Formula; System; Functional; Remark; Final-state energy, E_FS, with the bare neutral site and NH3 in the gas phase as the energy zero [eV]
O vacancy near the interface of SiO2 on the ±c polar faces of 4H-SiC; 5.2 Å into the amorphous SiO2 from interface 1, the Si face, (0001), of 4H-SiC against SiO2, total charge 0, reaction: Si-Si + NH3 → Si-NH2 + H-Si; r2SCAN meta-GGA; "one path at one site in one model; an end point may not be fully relaxed; not checked against measurements"; -1.49